crystal & space group & functional & colour CIELAB (L*) & colour CIELAB (a*) & colour CIELAB (b*) & colour CIELAB (C*) \\
\hline
Y4Ir3Ga16 & P4/mmm & r2SCAN & 80 & 1 & 1 & 2 \\
SrAgAu & No. 187 & r2SCAN & 81 & -5 & -4 & 6 \\
MgNi$_3$B$_2$ & No. 181 & r2SCAN & 77 & 4 & 9 & 9 \\
BaPd$_4$In$_4$ & No. 87 & r2SCAN & 73 & 11 & -2 & 11 \\